{"compound": "Mo(110)-(2×1)-O (θ = 1/2, 3-fold hollow sites)", "system": "O atom (in CO; bonded to C) of reacted tricarbonyl(2,3-dimethylbutadiene)ruthenium (split into C8H10O2Ru (on Mo and O) and CO (on Mo)), coverage 0.89 per nm²", "method": "RPBE ΔSCF on r²SCAN+rVV10 geometries", "remark": "not checked against measurements; other products may be lower", "O 1s core-level shift relative to O bonded to C in gas-phase Ru(dmbd)(CO)3, with the work function of the adsorbate-free surface added [eV]": -2.77}
{"compound": "one V atom on free-standing graphene with a four-atom hole (one C and its three neighbours) whose 6 rim atoms each carry one H", "method": "RPBE on r²SCAN+rVV10 geometries", "remark": "the same calculation in r2SCAN+rVV10 missed its lab check", "adsorption energy at the most stable site, relative to the isolated atom (positive = bound) [eV]": 2.15, "most favourable site energy, adatom on the perfect sheet taken as zero [eV]": -1.49}
{"compound": "TaB2", "space_group": "P6/mmm", "system": "Cu on Ta's site", "method": "r²SCAN", "remark": "not checked against measurements; the ideal crystal is unstable in this method", "dissolution energy of Cu with elemental bulk Cu and Ta as reference states [eV]": 2.06}
{"compound": "the aqueous cleavage of the Si-O bond of Si(NH2)(OH)2-OSiH3 (a cluster model of silicon oxynitride) by HF2⁻", "system": "3 further explicit waters, etchant at 1 mol/L, associative path", "method": "r²SCAN-D4/SMD//B3LYP-D4", "remark": "this method missed its lab check", "Gibbs free energy of the reactant complex relative to the separated reactants at 25 °C [kJ mol⁻¹]": -2.5, "G_rel of the 1st TS (forming Si–F bond, 25 °C, zero at separated reactants) [kJ mol⁻¹]": 28.8, "ΔG for forming the first intermediate, an adduct, from the separate reactants at 25 °C [kJ mol⁻¹]": -34.5, "Gibbs free energy of TS2 (Si–F bond formation) relative to the separated reactants at 25 °C [kJ mol⁻¹]": 16.5, "Gibbs energy ΔG of the 2nd intermediate (addition complex) relative to the infinitely separated reactants at 25 °C [kJ mol⁻¹]": -28.3, "Gibbs free energy change from the isolated reactants to transition state 3 (silicon–oxygen bond scission) at 25 °C [kJ mol⁻¹]": 21.8}